Calculated properties

OFR2 predicts that Sr2Ba3CdPb2Te8 (C2/m) (remark: doubtful: it includes the strain energy of another functional's geometry) has a ΔE$_{mix}$ vs. P2/m SrBa$_2$PbTe$_4$ and P2/m SrCd$_2$PbTe$_4$ of 38.42 meV atom⁻¹.